[optB88-vdW//rev-vdW-DF2] C2H4* dissociation to CH2CH* + H* on C/Rh(111) with 4.0 C atoms/nm², surface cell area 1.01 nm² (remark: the same calculation in rev-vdW-DF2 missed its lab check on clean surfaces' barriers; any barrier to entering the layer is left out): transition-state level on the energy profile, with the gas-phase reactant as zero = -0.40 eV
[optB88-vdW//rev-vdW-DF2] H2O* dissociation to OH* + H* on O/Mo(110) with 15.2 O atoms/nm², surface cell area 1.12 nm² (remark: the same calculation in rev-vdW-DF2 missed its lab check on clean surfaces' barriers; the barrier may be too high, as the path starts above the reactants' lowest state; the surface itself rearranges; the layer rearranges into a higher form than its reference, and a lower one may exist): transition-state level on the energy profile, with the gas-phase reactant as zero = 3.11 eV, ETS(covered) − ETS(clean), both relative to the gas phase = 3.40 eV
[RPBE//rev-vdW-DF2] the reaction Ir(EtCp)(chd)* → Ir(EtCp)* + chd* on Ir(111) precovered with 1.2 (EtCp) per nm², 1.61 nm² cell, chd: 1,3-cyclohexadiene: transition-state level on the energy profile, with the gas-phase reactant as zero = 4.61 eV
[RPBE//rev-vdW-DF2] elementary step NH3* → NH2* + H* on C2H5-covered Ru(10-15) with 5.9 preadsorbed C2H5 per nm², surface cell area 1.35 nm² (remark: the layer has a lower arrangement that the search missed; the layer rearranges into a higher form than its reference, and a lower one may exist; the search may have missed a lower arrangement of the layer; any barrier to entering the layer is left out): transition-state level on the energy profile, with the gas-phase reactant as zero = 1.19 eV
[RPBE//rev-vdW-DF2] dissociation of adsorbed H2O into adsorbed OH and H on O-covered, Si-terminated tetragonal MoSi2(112) (12.1 O nm⁻²), surface cell area 1.24 nm² (remark: the layer has a lower arrangement that the search missed; the surface itself rearranges; may include a further rebuilding of the surface; any barrier to entering the layer is left out): transition-state level on the energy profile, with the gas-phase reactant as zero = 0.04 eV
[rev-vdW-DF2] reaction Cu(acac)2* → Cu(acac)* + acac* on Al-terminated θ-CuAl2(001) precovered with 21.9 Cu per nm², 1.83 nm² cell, acac: acetylacetonate (remark: this method missed its lab check on clean surfaces' barriers; the barrier may be far too high, as the path may not begin at the reactant's lowest pose; the surface itself rearranges; counts from the reactant's rearranged layer; the layer is metastable): transition-state level on the energy profile, with the gas-phase reactant as zero = -3.08 eV
[rev-vdW-DF2] dissociation of adsorbed NH3 into adsorbed NH2 and H on Mo/N-terminated β-Mo2N(001) (remark: this method missed its lab check): transition-state level on the energy profile, with the gas-phase reactant as zero = -0.17 eV
[RPBE//rev-vdW-DF2] SiCl3N(CH3)2(ads) → N(CH3)2(ads) + SiCl3(ads) on PtSi(011) with Si termination, axes b < a < c: transition-state level on the energy profile, with the gas-phase reactant as zero = 1.22 eV
[RPBE//rev-vdW-DF2] surface reaction SiH2Cl2(ad) → SiH2Cl(ad) + Cl(ad) on the Si termination of C54-TiSi2(111) in the presence of 8.8 preadsorbed Br atoms per nm², surface cell area 1.36 nm² (remark: the layer has a lower arrangement that the search missed; the surface itself rearranges; counts from the reactant's rearranged layer; the top may be too high, as its layer is in a higher form than the reactant's; the search may have missed a lower arrangement of the layer; may include a further rebuilding of the surface; the layer is metastable; only an estimate, as no saddle converged): transition-state level on the energy profile, with the gas-phase reactant as zero = 4.13 eV
[RPBE//rev-vdW-DF2] the reaction HCOOH* → CHOH* + O* on Cu(111): transition-state level on the energy profile, with the gas-phase reactant as zero = 2.33 eV